Computed values

N_O-H complex near the a-HfO₂/a-In₃GaZn₂O₈ interface, 2.6 angstroms inside the In₃GaZn₂O₈ (amorphous) from interface 1
functional: HISS
remark: one site in one model; a metastable level in HSE06; the passivant doesn't stay bonded at the defect; includes a wider rearrangement of the stack; the same calculation in HSE06 missed its lab check
thermodynamic transition level ε(+4/+3) relative to the valence band maximum of amorphous In₃GaZn₂O₈: 1.85 eV
thermodynamic transition level ε(+3/+2) relative to the valence band maximum of amorphous In₃GaZn₂O₈: 1.86 eV

interstitial-type O defect near the boundary of non-crystalline Al₂O₃ on non-crystalline In₃GaZn₂O₈, 2.7 Å into the amorphous In3GaZn2O8 from interface 1, bonded to 1 In + 1 O + 1 Zn at charge +1, bonded to 2 Ga + 1 In at charge -2
functional: HISS
remark: one site in one model; a metastable level in HSE06; not converged with the cell's size; the same calculation in HSE06 missed its lab check
thermodynamic transition level ε(-1/-2) relative to the valence band maximum of amorphous In₃GaZn₂O₈: 1.43 eV